Calculated properties

* orthorhombic BaPdS₂(010) with an orthorhombic GeS(100) overlayer: r²SCAN+rVV10 interface separation energy 0.53 J/m², minimum distance across the interface d_min 3.18 Å, interface dipole potential step ΔV 0.78 eV
* LiF(001) (rock salt structure)/La(111) interface: r²SCAN+rVV10 (remark: this method failed a lab check: a work of adhesion's change between two substrates) work of interfacial separation per unit area 0.27 J/m², effective work of adhesion min(W_sep, 2γ_metal) 0.27 J/m², contact angle θ 133 deg
* hexagonal YCu₅(0001) with a hexagonal Zr(0001) overlayer: r²SCAN+rVV10 interface separation energy 3.44 J/m², minimum distance across the interface d_min 2.54 Å, contact potential difference Φ(Zr) − Φ(YCu₅) -0.26 eV
* rhombohedral RbSmO₂(0001) with a tetragonal NbO₂(100) overlayer: r²SCAN+rVV10 interface separation energy 0.35 J/m², minimum distance across the interface d_min 3.06 Å, interface dipole potential step ΔV 2.05 eV